Computed values

formula & case & functional & distance between B and its nearest neighbor S in the +3 charge state [Å] & distance between B and its nearest neighbor S in the +1 charge state [Å] & distance between B and its nearest neighbor S in the -1 charge state [Å] \\
\hline
stibnite antimony(III) sulfide & interstitial boron atom & DD-RSH-CAM & 1.91 & 1.88 & 1.86 \\